When the gas-phase reaction WOCl₃F + HCl → WOCl₄ + HF is calculated with transition-state theory with Eckart tunneling on ωB97M-V//ωB97X-D3(BJ) (remark: this method missed its lab check on rates), the log10(k∞/k_coll) at 100 °C is -11.6, the log10(k∞/k_coll) at 200 °C is -10.1, the log10(k∞/k_coll) at 300 °C is -9.1 and the log10(k∞/k_coll) at 400 °C is -8.4.
We ran transition-state theory with Eckart tunneling on ωB97M-V//ωB97X-D3(BJ) on the gas-phase ligand exchange Ir(Me-amd)(CO)2 + BH3 → IrH(CO)2 + BH2N(C(CH3)(NCH3))(CH3) (Me-amd: N,N'-dimethylacetamidinate) (remark: not checked against measurements; in ωB97M-V at 300 °C it's limited by the products' separation, so only an upper bound; overstated, as the saddle lies below the reactants; the pair may be trapped as a complex) and found that its log10(k∞/k_coll) at 200 °C is -1.9, its log10(k∞/k_coll) at 300 °C is -1.3 and its log10(k∞/k_coll) at 400 °C is -0.9.
We ran transition-state theory with Eckart tunneling on ωB97M-V//ωB97X-D3(BJ) on the ligand redistribution W(CH₃)₆(g) + SiH₂Cl₂(g) → W(CH₃)₅Cl(g) + SiH₂ClCH₃(g) (remark: not checked against measurements) and found that its log10(k∞/k_coll) at 100 °C is -25.8, its log10(k∞/k_coll) at 200 °C is -21.8, its log10(k∞/k_coll) at 300 °C is -19.2 and its log10(k∞/k_coll) at 400 °C is -17.4.
We ran transition-state theory with Eckart tunneling on ωB97M-V//ωB97X-D3(BJ) on the gas-phase abstraction pathway from Sn(CH₃)₄ + H to Sn(CH₂)(CH₃)₃ + H₂ and found that its log10(k∞/k_coll) at 100 °C is -6.6, its log10(k∞/k_coll) at 200 °C is -5.6, its log10(k∞/k_coll) at 300 °C is -4.9 and its log10(k∞/k_coll) at 400 °C is -4.4.
When the abstraction TiF₄(g) + GeH₃(g) → TiF₃(g) + GeH₃F(g) is calculated with transition-state theory with Eckart tunneling on ωB97M-V//ωB97X-D3(BJ) (remark: not checked against measurements), the log10(k∞/k_coll) at 100 °C is -9.3, the log10(k∞/k_coll) at 200 °C is -8.1, the log10(k∞/k_coll) at 300 °C is -7.3 and the log10(k∞/k_coll) at 400 °C is -6.7.
When the ligand redistribution HfHI₃(g) + SiH₄(g) → HfH₂I₂(g) + SiH₃I(g) is calculated with transition-state theory with Eckart tunneling on ωB97M-V//ωB97X-D3(BJ) (remark: not checked against measurements), the log10(k∞/k_coll) at 100 °C is -17.5, the log10(k∞/k_coll) at 200 °C is -14.8, the log10(k∞/k_coll) at 300 °C is -13.0 and the log10(k∞/k_coll) at 400 °C is -11.7.
We ran transition-state theory with Eckart tunneling on ωB97M-V//ωB97X-D3(BJ) on gas-phase protolytic ligand exchange between TaI₅ and HN(CH₃)₂ forming Ta(N(CH₃)₂)I4 and HI (remark: this method missed its lab check on rates; part of the path wasn't followed, so the barrier may be higher) and found that its log10(k∞/k_coll) at 100 °C is -8.4, its log10(k∞/k_coll) at 200 °C is -7.9, its log10(k∞/k_coll) at 300 °C is -7.6 and its log10(k∞/k_coll) at 400 °C is -7.3.
When the gas-phase ligand exchange MoHCp(CO)3 + AlCl3 → MoHCl(CO)3 + AlCpCl2 is calculated with transition-state theory with Eckart tunneling on ωB97M-V//ωB97X-D3(BJ) (remark: not checked against measurements; in ωB97M-V at 300 °C it's limited by the products' separation, so only an upper bound), the log10(k∞/k_coll) at 100 °C is -24.9, the log10(k∞/k_coll) at 200 °C is -19.2, the log10(k∞/k_coll) at 300 °C is -15.5 and the log10(k∞/k_coll) at 400 °C is -13.0.
We ran transition-state theory with Eckart tunneling on ωB97M-V//ωB97X-D3(BJ) on the gas-phase reaction MoO₂Cl₂ + CH₃SH → MoO₂(CH₃S)Cl + HCl (remark: this method missed its lab check on rates) and found that its log10(k∞/k_coll) at 100 °C is -13.6, its log10(k∞/k_coll) at 200 °C is -11.8, its log10(k∞/k_coll) at 300 °C is -10.6 and its log10(k∞/k_coll) at 400 °C is -9.8.
We ran transition-state theory with Eckart tunneling on ωB97M-V//ωB97X-D3(BJ) on the gas-phase ligand exchange GaF3 + Si(CH3)3(N(CH3)2) → Ga(N(CH3)2)F2 + SiF(CH3)3 (remark: not checked against measurements; overstated, as the saddle lies below the reactants) and found that its log10(k∞/k_coll) at 100 °C is 0.0, its log10(k∞/k_coll) at 200 °C is 0.0, its log10(k∞/k_coll) at 300 °C is -0.5 and its log10(k∞/k_coll) at 400 °C is -1.3.
We ran transition-state theory with Eckart tunneling on ωB97M-V//ωB97X-D3(BJ) on the gas-phase reaction Hf(CH₃O)I₃ + CH₃OH → Hf(CH₃O)₂I₂ + HI (remark: this method missed its lab check on rates) and found that its log10(k∞/k_coll) at 100 °C is -5.6, its log10(k∞/k_coll) at 200 °C is -5.5, its log10(k∞/k_coll) at 300 °C is -5.4 and its log10(k∞/k_coll) at 400 °C is -5.2.
We ran transition-state theory with Eckart tunneling on ωB97M-V//ωB97X-D3(BJ) on the gas-phase reaction of Pt(CH₃)₂(CO)₂ with CH₃OH giving the oxidative-addition product PtH(CH₃O)(CH₃)₂(CO)₂ (remark: this method missed its lab check on rates; may be far slower at low pressure) and found that its log10(k∞/k_coll) at 100 °C is -44.9, its log10(k∞/k_coll) at 200 °C is -36.7, its log10(k∞/k_coll) at 300 °C is -31.3 and its log10(k∞/k_coll) at 400 °C is -27.4.
When the ligand redistribution WH₃Br₂(g) + SiH₄(g) → WH₄Br(g) + SiH₃Br(g) is calculated with transition-state theory with Eckart tunneling on ωB97M-V//ωB97X-D3(BJ) (remark: not checked against measurements; strong spin-orbit coupling is left out), the log10(k∞/k_coll) at 100 °C is -14.0, the log10(k∞/k_coll) at 200 °C is -12.0, the log10(k∞/k_coll) at 300 °C is -10.7 and the log10(k∞/k_coll) at 400 °C is -9.7.
When the gas-phase reaction W(CH₃)₅Cl + HCl → W(CH₃)₄Cl₂ + CH₄ is calculated with transition-state theory with Eckart tunneling on ωB97M-V//ωB97X-D3(BJ) (remark: this method missed its lab check on rates), the log10(k∞/k_coll) at 100 °C is -11.3, the log10(k∞/k_coll) at 200 °C is -10.0, the log10(k∞/k_coll) at 300 °C is -9.1 and the log10(k∞/k_coll) at 400 °C is -8.5.
When the gas-phase silylation Co(tmeda)Cl2 + SiHCl3 → Co(SiCl3)(tmeda)Cl + HCl (tmeda: tetramethylethylenediamine) is calculated with transition-state theory with Eckart tunneling on ωB97M-V//ωB97X-D3(BJ) (remark: not checked against measurements), the log10(k∞/k_coll) at 100 °C is -27.4, the log10(k∞/k_coll) at 200 °C is -22.9, the log10(k∞/k_coll) at 300 °C is -19.9 and the log10(k∞/k_coll) at 400 °C is -17.8.
When the gas-phase protolysis MoCp2Cl2 + HCOOH → Mo(HCOO)Cp2Cl + HCl is calculated with transition-state theory with Eckart tunneling on ωB97M-V//ωB97X-D3(BJ) (remark: this method missed its lab check on rates; spin-contaminated), the log10(k∞/k_coll) at 100 °C is -16.7, the log10(k∞/k_coll) at 200 °C is -14.4, the log10(k∞/k_coll) at 300 °C is -12.9 and the log10(k∞/k_coll) at 400 °C is -11.9.
We ran transition-state theory with Eckart tunneling on ωB97M-V//ωB97X-D3(BJ) on the gas-phase reaction SiHCl₂OH + H₂O → SiCl₂(OH)₂ + H₂ (remark: this method missed its lab check on rates) and found that its log10(k∞/k_coll) at 100 °C is -22.6, its log10(k∞/k_coll) at 200 °C is -19.0, its log10(k∞/k_coll) at 300 °C is -16.6 and its log10(k∞/k_coll) at 400 °C is -14.8.
We ran transition-state theory with Eckart tunneling on ωB97M-V//ωB97X-D3(BJ) on the gas-phase ligand exchange SiHBr3 + SiH4 → SiH2Br2 + SiH3Br (remark: not checked against measurements) and found that its log10(k∞/k_coll) at 100 °C is -29.7, its log10(k∞/k_coll) at 200 °C is -24.2, its log10(k∞/k_coll) at 300 °C is -20.6 and its log10(k∞/k_coll) at 400 °C is -18.0.
We ran transition-state theory with Eckart tunneling on ωB97M-V//ωB97X-D3(BJ) on the gas-phase reaction of Ir(CH₂CHCH₂)(CO)₂ with SiH₄ giving the oxidative-addition product IrH(CH₂CHCH₂)(SiH₃)(CO)₂ (remark: this method missed its lab check on rates; overstated, as the saddle lies below the reactants; may be far slower at low pressure) and found that its log10(k∞/k_coll) at 100 °C is -3.7, its log10(k∞/k_coll) at 200 °C is -3.7, its log10(k∞/k_coll) at 300 °C is -3.6 and its log10(k∞/k_coll) at 400 °C is -3.6.
We ran transition-state theory with Eckart tunneling on ωB97M-V//ωB97X-D3(BJ) on the gas-phase ligand-exchange reaction Ti(N(CH₃)₂)4 + SiH₂I₂ → Ti(N(CH₃)₂)3I + SiH₂IN(CH₃)₂ (remark: not checked against measurements; part of the path wasn't followed, so the barrier may be higher; overstated, as the saddle lies below the reactants) and found that its log10(k∞/k_coll) at 100 °C is -7.1, its log10(k∞/k_coll) at 200 °C is -7.2, its log10(k∞/k_coll) at 300 °C is -7.3 and its log10(k∞/k_coll) at 400 °C is -7.3.
When the gas-phase protonolysis Si(CH₃)₃(N(CH₃)₂) + CH₃SH → Si(CH₃)₃(SCH₃) + HN(CH₃)₂ is calculated with transition-state theory with Eckart tunneling on ωB97M-V//ωB97X-D3(BJ) (remark: this method missed its lab check on rates; part of the path wasn't followed, so the barrier may be higher), the log10(k∞/k_coll) at 100 °C is -18.2, the log10(k∞/k_coll) at 200 °C is -15.7, the log10(k∞/k_coll) at 300 °C is -14.1 and the log10(k∞/k_coll) at 400 °C is -12.9.
When the gas-phase abstraction SiBr4 + SiH3 → SiBr3 + SiH3Br is calculated with transition-state theory with Eckart tunneling on ωB97M-V//ωB97X-D3(BJ), the log10(k∞/k_coll) at 300 °C is -6.7.
We ran transition-state theory with Eckart tunneling on ωB97M-V//ωB97X-D3(BJ) (ωB97X-V for some structures) on the gas-phase ligand exchange Ru(acac)2(CO)2 + AlCl3 → Ru(acac)Cl(CO)2 + Al(acac)Cl2 (acac: acetylacetonate) (remark: not checked against measurements; in ωB97M-V at 300 °C it's limited by collisions, so only an upper bound; overstated, as the saddle lies below the reactants) and found that its log10(k∞/k_coll) at 100 °C is 0.0, its log10(k∞/k_coll) at 200 °C is 0.0, its log10(k∞/k_coll) at 300 °C is 0.0 and its log10(k∞/k_coll) at 400 °C is 0.0.
We ran transition-state theory with Eckart tunneling on ωB97M-V//ωB97X-D3(BJ) on the gas-phase insertion Ti(CH3)2Cp2 + SiF2 → Ti(SiF2CH3)(CH3)Cp2 (remark: this method missed its lab check on rates; may be far slower at low pressure) and found that its log10(k∞/k_coll) at 100 °C is -8.6, its log10(k∞/k_coll) at 200 °C is -8.0, its log10(k∞/k_coll) at 300 °C is -7.7 and its log10(k∞/k_coll) at 400 °C is -7.4.